Simulation summary

Calculations on SnPb6S7 (R-3, #148) with PET-OMAD-S (machine-learned potential) yield an energy of formation of -0.54 eV per atom.
Calculations on Mo2W2ZrHf (Imm2, #44) with PBEsol yield an energy of formation of -0.15 eV per atom.
With PBEsol, we obtain for Ta8C5 (R-3m, #166) (remark: doubtful: it includes the strain energy of another functional's geometry) an energy of formation of -0.61 eV per atom.
Calculations on HfWO5 (I4mm) with vdW-DF-cx yield an energy of formation of -2.67 eV per atom.
With PBE, we obtain for SnGe (P63/mmc) an energy of formation of 0.20 eV per atom.
Calculations on double perovskite MoFeBa2O6 with LDA (remark: doubtful: it includes the strain energy of another functional's geometry) yield an energy of formation of -2.78 eV per atom.
With PET-OMat-S (machine-learned potential), we obtain for BiCoMn (Pnma, #62) an energy of formation of 0.32 eV per atom.
Calculations on CuBiF4 (R-3m) with PBE yield an energy of formation of -1.78 eV per atom.